First-principles data

Task: estimate the r²SCAN result for an In atom (bonded to 5 O and 1 H; to 6 O without the defect; 2.34 Å from the defect) at an O vacancy holding one H (charge +1; as H on metal; the missing O was bonded to 3 In and 1 Zn; nearest metals Zn at 1.8 Å, In at 2.2 Å, In at 2.3 Å, In at 2.5 Å and Zn at 3.0 Å) in InGaZnO₄ with an amorphous structure (remark: such values missed their lab check, which had only other elements; a learned potential made the glass).
Answer: indium-115 quadrupolar coupling C_Q -222 MHz and asymmetry parameter of the nuclear quadrupole interaction 0.24

Task: estimate the rev-vdW-DF2//r2SCAN+rVV10 result for the etch step (*Si)3Si• + Cl2(g) → (*Si)3SiCl + Cl(g) (the dangling bond taking Cl from Cl2) on H/Si(111) at a coverage of one H on every top-layer Si atom (1.15 nm² surface cell) (remark: not checked against measurements; other bonds change too; without the halogen atom's spin-orbit coupling).
Answer: energy of the separated products relative to the separated reactants -1.49 eV and E(adsorbed products) − E(separated reactants) -3.10 eV

Q: What does DD-PBE0 give for H at an interstitial site in amorphous Ga-Zn oxide (Ga:Zn = 1:5 at. ratio) (sample #7 (150 atoms), Fermi level at the CBM, relative to ½H₂) (remark: a learned potential made the glass; the activation energy is too high, to judge by measurements)?
A: The combined formation (lowest) and long-range migration energy, E_f + E_b, in the +1 charge state is 0.86 eV.

Task: estimate the optB86b-vdW result for an antiparallel bilayer of HfS2 on ZrS2 in AbC CbA stacking (atomic planes listed from the bottom, A/B/C for anions, layers strained to share one in-plane unit cell) (remark: not checked against measurements; sensitive to the choice of valence shells).
Answer: relative stacking energy (AbC AcB set to zero) 61.40 meV per unit cell and interlayer spacing d (between the facing atomic planes) 3.472 Å